{"compound": "the reaction Ru(cymene)* + O* → Ru(cyclo[C(CH(CH3)2)CHCHC(CH2)CHCH])* + OH* on Ru(0001)", "system": "cymene: p-cymene", "method": "harmonic transition-state theory on optB88-vdW//rev-vdW-DF2", "remark": "the same calculation in rev-vdW-DF2 missed its lab check on barriers; an adsorbate's ring lies on the surface, and has nearly left its metal; no saddle, and the path may rise further", "log10 of the backward rate constant in site⁻¹ s⁻¹ at 300 °C and unit coverages": 4.2}
{"compound": "reaction Ir(C2H4)2(acac)* → Ir(CH3C(O)CHC(CH2)O)(C2H4)2* + H* on Ir(100)", "system": "acac: acetylacetonate", "method": "harmonic transition-state theory on r²SCAN+rVV10//rev-vdW-DF2", "remark": "the same calculation in rev-vdW-DF2 missed its lab check on barriers; a bond is so stretched that an adsorbate may be little more than its pieces; it probably has a faster way to split", "log10 of the backward rate constant in site⁻¹ s⁻¹ at 300 °C and unit coverages": -1.1}